Formula  Case  Method  Remark  Result
Si(100)-2×1 with the dangling bond of every dimer atom saturated by one H  etch step (*Si)2(*SiH)SiF + HF(g) + H2O(g) → (*Si)2SiF2 + *SiH2 + H2O(g) (HF breaking the Si-Si dimer bond, with H2O as the proton's relay; biaxially strained by -2%), 1.14 nm² supercell  r2SCAN+rVV10  this method missed its lab check on barriers  activation energy from the adsorbed state 1.06 eV; ΔETS vs. isolated reactants 0.21 eV; activation energy of the reverse reaction starting from the adsorbed products 1.96 eV
amorphous WO3 with 4.1 OH per nm² (a model of tungsten's native oxide), carrying the product of O-H* + Ru(EtCp)2 → O-Ru(EtCp)* + EtCpH  reaction Ru(EtCp)* + H2 → RuH(EtCp)* + H* (with that H on an atom that held the fragment), 1.46 nm² surface unit cell  HSE06-D3(BJ)//r2SCAN+rVV10  not checked against measurements; its electronic state is in doubt; may be too low, as electrons probably enter the slab's coarsely sampled conduction band; one patch of a glass that a learned potential made  activation barrier from the adsorbed state 1.46 eV; saddle-point energy relative to the isolated reactants 1.00 eV; reaction energy with the products still adsorbed, referenced to the separated reactants 0.26 eV
clean tungsten (110) surface  reaction Si(nPr)(OMe)3 → Si(nPr)(OMe)2* + OMe* (Si(nPr)(OMe)3 = trimethoxy(propyl)silane), 1.13 nm² surface unit cell  RPBE//r2SCAN+rVV10  r2SCAN+rVV10 missed its lab check on barriers; the adsorbed molecule has a nearly broken bond  activation barrier from the adsorbed state 0.07 eV
OH-covered amorphous HfO2 (6.7 nm⁻²)  etch step *Hf + *OH + HF(g) → *Hf-F + H2O(g) (HF turning OH into H2O), surface unit cell of 1.19 nm²  HSE06-D3(BJ)//r2SCAN+rVV10  not checked against measurements; one patch of a glass that a learned potential made; other bonds change too  ΔE‡ from an intermediate 0.27 eV; ΔETS (relative to the separated reactants) -0.74 eV; activation energy of the reverse reaction, measured from the adsorbed products 0.66 eV
silanol-terminated SiO2(101) in the α-cristobalite structure, αOH = 4.9 OH/nm² (single silanols only)  reaction O-H* + SiMe3(OEt) → O-SiMe3* + EtOH (first ligand exchange), surface cell area 1.63 nm²  HSE06-D3(BJ)//r2SCAN+rVV10  r2SCAN+rVV10 missed its lab check on barriers  activation energy from the adsorbed state 1.35 eV; energy of the transition state above the separated reactants 0.42 eV; reverse reaction barrier relative to the adsorbed product state 1.83 eV; energetic span of the reaction path, desorption included (largest rise from any state to a later one) 1.35 eV
amorphous MoO3 with 4.1 OH per nm² (a model of molybdenum's native oxide)  reaction O-H* + MoO2Cl2 → O-MoO2Cl* + HCl, 1.46 nm² cell  rev-vdW-DF2//r2SCAN+rVV10  r2SCAN+rVV10 missed its lab check on barriers; from a constrained structure, not a true saddle; one patch of a glass that a learned potential made  activation barrier from the adsorbed state 0.92 eV; saddle-point energy relative to the isolated reactants 0.16 eV
clean Si(001)-2×1, with its top layer of Ge  reaction SiH2Cl2(g) → SiH2Cl* + Cl* (dissociative adsorption; the two halves go to facing atoms of two dimer rows) at whichever two nearby dimer atoms give the lowest path (bare Ge and bare Ge), 2.36 nm² cell  r2SCAN+rVV10  this method missed its lab check on barriers; no saddle was found; the barrier from the intact adsorbed state is unknown  activation barrier relative to the start of the reaction pathway 0.00 eV
amorphous Al2O3 with 7.2 OH per nm²  reaction OH* + phenol → OPh* + H2O, 1.11 nm² cell  r2SCAN+rVV10  this method missed its lab check on barriers; includes a surface proton's move; one patch of a glass that a learned potential made; the slab has a lower form  activation barrier from the adsorbed state 0.84 eV
amorphous Si3N4 with 4.3 NH2 and 4.3 NH per nm²  reaction NH2* + EtSH → SEt* + NH3 (EtSH = ethanethiol), 1.16 nm² cell  rev-vdW-DF2//r2SCAN+rVV10  r2SCAN+rVV10 missed its lab check on barriers; its edge-sharing tetrahedra may be unusually reactive; one patch of a glass that a learned potential made; the slab has a lower form  activation barrier from the adsorbed state 1.01 eV; saddle-point energy relative to the isolated reactants 0.39 eV
Ge(100)-(2×1), with one F on each dimer atom  etch step (*Ge)2(*GeF)GeF + HF(g) → (*Ge)(*GeF)GeF2 + *GeH (HF breaking the Ge-Ge back bond), 1.28 nm² cell  RPBE//r2SCAN+rVV10  r2SCAN+rVV10 missed its lab check on barriers  activation energy from the adsorbed state 1.67 eV; ΔETS vs. isolated reactants 1.53 eV; reverse activation energy 0.92 eV
H-covered Ge(001)-2×1  reaction Sn (second layer) + Ge (top layer) → Sn (top layer) + Ge (second layer) (direct exchange between the top two layers; the two bonded atoms swap places directly, with no adatom or vacancy to help), 2.56 nm² cell  RPBE//r2SCAN+rVV10  not checked against measurements  ΔE‡ 2.00 eV; reverse activation energy 2.02 eV; Ea,overall (largest energy increase from any state to a later one) 2.15 eV
hydroxylated monoclinic ZrO2(-111) with 4.5 bridging OH/nm²  reaction O-H* + ZrCp(NMe2)3 → O-Zr(NMe2)3* + CpH (first ligand exchange), surface cell area 1.33 nm²  rev-vdW-DF2//r2SCAN+rVV10  r2SCAN+rVV10 missed its lab check on barriers; a higher saddle may lie on the way; the saddle covers only a later part of the step  activation barrier relative to the start of the reaction pathway 0.20 eV; energy of the transition state above the separated reactants -1.79 eV; reverse reaction barrier relative to the adsorbed product state 0.71 eV; energetic span of the reaction path, desorption included (largest rise from any state to a later one) 0.56 eV